DFT results

Crystal	System	Functional	Remark	Excess stress per face along the cell's 5.01 Å edge (positive if tensile) [N/m]	Excess stress per face perpendicular to the cell's 5.01 Å edge (positive if tensile) [N/m]	Magnitude of the shear excess stress per face along the cell's 5.01 Å edge [N/m]
unsupported 6-cation-layer (001) slab cleaved from ferroelectric o-HfO2 (Pca21)	polar axis c, with 3 H2O taken up on each face per 26 Å² cell, faces named by its polarization as cut	r2SCAN+rVV10	not checked against measurements; the film left that phase as it relaxed, and what it became depends on the search	-10.54	-3.54	0.07